Computed values

compound & space group & system & functional & remark & formation energy E_f [eV] \\
\hline
Sr3Ca4 & No. 139 & neutral missing Ca atom (VCa) (next to 8 Ca and 6 Sr), in the calcium-rich limit, using a cell of 35 atoms & GGA-PBEsol & - & 0.77 \\
TaWMo2N4 & No. 5 & neutral C interstitial defect (C_i), 24-atom simulation cell, with respect to the elemental phases & HSE & doubtful: it includes the strain energy of another functional's geometry & 2.94 \\